First-principles data

At the HSE03 level, tetragonal Sc₂Ge(100) surface [No. 129] (slab thickness = 10.1 Å) (remark: doubtful: it includes the strain energy of another functional's geometry) shows a surface energy of 1.4 J/m².
According to GGA-PBEsol, orthorhombic MgHf₃Pt₂(010) surface [No. 26] (slab thickness = 8.0 Å) has a surface energy of 1.7 J/m².
According to HISS, rhombohedral InGa₃P₃As(112̄0) surface [No. 160] (slab thickness = 4.0 Å) (remark: doubtful: it includes the strain energy of another functional's geometry) has a surface energy of 0.6 J/m².
According to r²SCAN, C14 ZrV₂(101̄0) surface (slab thickness = 4.5 Å) has a surface energy of 2.0 J/m².
According to PET-OMat-S (machine-learned potential), monoclinic Cd₂HgSe₂Te(010) surface [No. 8] (slab thickness = 6.6 Å) has a surface energy of 0.2 J/m².
According to MACE-MPA-0 (machine-learned potential), cubic BaNiSb(001) surface [No. 198] (slab thickness = 3.4 Å) has a surface energy of 0.6 J/m².
According to r2SCAN+SOC, trigonal CaLa₂Te₃(101̄0) surface [No. 164] (slab thickness = 15.5 Å) has a surface energy of 1.0 J/m².
At the GGA-PBEsol level, monoclinic ordered Hf₀.₄Zr₀.₆C(100) surface [No. 12] (slab thickness = 9.5 Å) shows a surface energy of 4.0 J/m².
At the r²SCAN level, tetragonal Rb₂CdF₄(001) surface [No. 139] (slab thickness = 13.8 Å) shows a surface energy of 0.2 J/m².
According to r2SCAN+SOC, trigonal Pt₂AgTe₃(0001) surface [No. 164] (slab thickness = 5.2 Å) (remark: doubtful: it includes the strain energy of another functional's geometry) has a surface energy of 0.2 J/m².
At the MACE-MPA-0 (machine-learned potential) level, monoclinic Rb₂TcCl₂I₄(110) surface [No. 12] (slab thickness = 6.1 Å) shows a surface energy of 0.0 J/m².
At the r2SCAN+rVV10 level, the (11-20) surface of SrMgPd2 [R-3m] (4.5 Å film) (remark: doubtful: it includes the strain energy of another functional's geometry) shows a surface energy of 1.1 J/m².
At the GGA-PBEsol level, rhombohedral ZnInPS(112̄0) surface [No. 160] (slab thickness = 8.0 Å) shows a surface energy of 0.5 J/m².
According to MACE-MPA-0 (machine-learned potential), the (11-20) surface of RbNaHg2Br6 [R-3] (10.7 Å film) has a surface energy of 0.0 J/m².
According to vdW-DF-cx, trigonal MnFe₂Ni(112̄0) surface [No. 156] (slab thickness = 7.3 Å) (remark: doubtful: it includes the strain energy of another functional's geometry) has a surface energy of 2.3 J/m².
According to PBEsol+D3(BJ), the (010) surface of Bi3PS3 [P21/m] (8.1 Å film) (remark: doubtful: it includes the strain energy of another functional's geometry) has a surface energy of 0.7 J/m².
At the HSE level, orthorhombic Mg₂ZrIr₃(010) surface [No. 65] (slab thickness = 6.7 Å) (remark: doubtful: it includes the strain energy of another functional's geometry) shows a surface energy of 2.4 J/m².
At the r2SCAN+D4+SOC level, monoclinic Au₅Cu₄Ga₂(001) surface [No. 12] (slab thickness = 9.6 Å) (remark: doubtful: it includes the strain energy of another functional's geometry) shows a surface energy of 1.1 J/m².
At the GGA-PBEsol level, the (101) surface of Ti3FeIr2 [P4/mmm] (11.2 Å film) shows a surface energy of 2.8 J/m².
At the PET-OMAD-S (machine-learned potential) level, the (010) surface of ZrPt4Pd [Cmcm] (11.9 Å film) shows a surface energy of 2.3 J/m².
At the PET-OMat-S (machine-learned potential) level, monoclinic OsBiSe(001) surface [No. 14] (slab thickness = 12.0 Å) shows a surface energy of 0.9 J/m².
At the BEEF-vdW level, triclinic LiCdBO₃(001) surface [No. 2] (slab thickness = 11.0 Å) (remark: doubtful: it includes the strain energy of another functional's geometry) shows a surface energy of 0.4 J/m².
According to r2SCAN+rVV10, the (100) surface of CdSnZn2Te4 [I-4] (16.3 Å film) has a surface energy of 0.3 J/m².
At the GGA-PBEsol level, C40 CrSi₂(0001) surface (slab thickness = 10.5 Å) shows a surface energy of 2.2 J/m².
According to PET-OMat-S (machine-learned potential), orthorhombic FeCo₆Ni₅(001) surface [No. 71] (slab thickness = 10.3 Å) has a surface energy of 2.5 J/m².
At the MACE-MPA-0 (machine-learned potential) level, tetragonal UAs₂(100) surface [No. 129] (slab thickness = 7.8 Å) shows a surface energy of 1.2 J/m².
At the BLYP level, the (11-20) surface of CaMgAu2 [R-3m] (4.7 Å film) (remark: doubtful: it includes the strain energy of another functional's geometry) shows a surface energy of 0.7 J/m².
According to r²SCAN, orthorhombic CsO(110) surface [No. 64] (slab thickness = 13.3 Å) has a surface energy of 0.2 J/m².
At the EAM (force field) level, the (101) surface of Ag3Cu7 [P4/mmm] (11.2 Å film) shows a surface energy of 1.4 J/m².
At the HSE level, the (110) surface of V4MoPt5 [P4/mmm] (5.7 Å film) (remark: doubtful: it includes the strain energy of another functional's geometry) shows a surface energy of 2.9 J/m².
According to r2SCAN+rVV10, orthorhombic MgCoAs(110) surface [No. 62] (slab thickness = 6.7 Å) (remark: doubtful: it includes the strain energy of another functional's geometry) has a surface energy of 1.5 J/m².
According to EAM (force field), the (010) surface of W3Ag [Immm] (8.8 Å film) has a surface energy of 1.8 J/m².